r2SCAN predicts that tetragonal ZnSr$_{2}$Ge$_{2}$OS$_{6}$ (P$\bar{4}$2$_{1}$m) (absolute temperature 300 K) has a phonon frequency at which cumulative κ$_{lat}$ reaches 50% of the total of 37 cm^-1 and a phonon frequency at which cumulative κ$_{lat}$ reaches 90% of the total of 93 cm^-1.
r2SCAN gives Ba3Sc2O6 (I4/mmm) (at 300 K) a phonon frequency at which cumulative κ$_{lat}$ reaches 50% of the total of 63 cm^-1 and a phonon frequency at which cumulative κ$_{lat}$ reaches 90% of the total of 320 cm^-1.
r2SCAN+U gives monoclinic Ni$_{3}$VO$_{8}$As (C2/m) (absolute temperature 600 K) a phonon frequency at which cumulative κ$_{lat}$ reaches 50% of the total of 75 cm^-1 and a phonon frequency at which cumulative κ$_{lat}$ reaches 90% of the total of 150 cm^-1.
r2SCAN+rVV10 gives rhombohedral AlInSb$_{2}$ (R3m) (absolute temperature 600 K) a phonon frequency at which cumulative κ$_{lat}$ reaches 50% of the total of 39 cm^-1 and a phonon frequency at which cumulative κ$_{lat}$ reaches 90% of the total of 86 cm^-1.
r2SCAN gives trigonal CdMg$_{4}$S$_{5}$ (P3m1) (absolute temperature 300 K) a phonon frequency at which cumulative κ$_{lat}$ reaches 50% of the total of 92 cm^-1 and a phonon frequency at which cumulative κ$_{lat}$ reaches 90% of the total of 169 cm^-1.
r2SCAN predicts that tetragonal thulium(III) phosphate (TmPO$_{4}$) (I4$_{1}$/amd) (absolute temperature 600 K) has a phonon frequency at which cumulative κ$_{lat}$ reaches 50% of the total of 72 cm^-1 and a phonon frequency at which cumulative κ$_{lat}$ reaches 90% of the total of 177 cm^-1.
r2SCAN gives rhombohedral SrSiF (R$\bar{3}$m) (absolute temperature 600 K) a phonon frequency at which cumulative κ$_{lat}$ reaches 50% of the total of 62 cm^-1 and a phonon frequency at which cumulative κ$_{lat}$ reaches 90% of the total of 176 cm^-1.
r2SCAN predicts that Y6MnSn2S14 (P3) (at 300 K) has a phonon frequency at which cumulative κ$_{lat}$ reaches 50% of the total of 38 cm^-1 and a phonon frequency at which cumulative κ$_{lat}$ reaches 90% of the total of 105 cm^-1.
r2SCAN+U predicts that monoclinic CrFeY$_{2}$O$_{6}$ (P2$_{1}$/c) (absolute temperature 600 K) has a phonon frequency at which cumulative κ$_{lat}$ reaches 50% of the total of 69 cm^-1 and a phonon frequency at which cumulative κ$_{lat}$ reaches 90% of the total of 233 cm^-1.
r2SCAN+rVV10 gives orthorhombic bismuth selenide iodide (BiSeI) (Pnma) (absolute temperature 600 K) a phonon frequency at which cumulative κ$_{lat}$ reaches 50% of the total of 29 cm^-1 and a phonon frequency at which cumulative κ$_{lat}$ reaches 90% of the total of 81 cm^-1.
r2SCAN+U gives monoclinic ScVP$_{2}$O$_{8}$ (C2/m) (absolute temperature 300 K) a phonon frequency at which cumulative κ$_{lat}$ reaches 50% of the total of 94 cm^-1 and a phonon frequency at which cumulative κ$_{lat}$ reaches 90% of the total of 240 cm^-1.
r2SCAN+rVV10 predicts that beta-iron monoselenide (P4/nmm) (absolute temperature 300 K) has a phonon frequency at which cumulative κ$_{lat}$ reaches 50% of the total of 45 cm^-1 and a phonon frequency at which cumulative κ$_{lat}$ reaches 90% of the total of 180 cm^-1.
r2SCAN+U predicts that orthorhombic manganese(II) metasilicate (MnSiO$_{3}$) (Pbcn) (absolute temperature 300 K) has a phonon frequency at which cumulative κ$_{lat}$ reaches 50% of the total of 125 cm^-1 and a phonon frequency at which cumulative κ$_{lat}$ reaches 90% of the total of 487 cm^-1.
r2SCAN predicts that Ba2YInO5 (Cmc21) (at 300 K) has a phonon frequency at which cumulative κ$_{lat}$ reaches 50% of the total of 57 cm^-1 and a phonon frequency at which cumulative κ$_{lat}$ reaches 90% of the total of 168 cm^-1.
r2SCAN predicts that monoclinic Y$_{15}$LuO$_{24}$ (C2) (absolute temperature 600 K) has a phonon frequency at which cumulative κ$_{lat}$ reaches 50% of the total of 59 cm^-1 and a phonon frequency at which cumulative κ$_{lat}$ reaches 90% of the total of 127 cm^-1.
r2SCAN predicts that monoclinic BaCaH$_{2}$P$_{2}$O$_{8}$ (P2$_{1}$/c) (absolute temperature 300 K) has a phonon frequency at which cumulative κ$_{lat}$ reaches 50% of the total of 48 cm^-1 and a phonon frequency at which cumulative κ$_{lat}$ reaches 90% of the total of 267 cm^-1.